1. In2SSe in R3m, +2.25% biaxial strain in the (0001) plane, other dimensions held: PBE+D3(BJ) mean nearest-neighbour distance 2.622 Å, minimum distance from In to its nearest neighbors 2.580 Å, distance from In to its farthest first-shell neighbor 2.810 Å
2. O9Sr3Ti2Zr in P4/mmm: PBE (remark: doubtful: it includes the strain energy of another functional's geometry) formation enthalpy -3.15 eV per atom
3. HfO8Ti3 in C222, -1.2% uniaxial strain along [010]: GFN1-xTB (tight binding) volume 10.7 Å3/atom
4. HfTiO4 in P21/c, +2% uniaxial strain along [100], other dimensions held: PET-MAD-S 1.6 (machine-learned potential) softest optical mode frequency at q = 0 (negative if unstable) -173.6 cm-1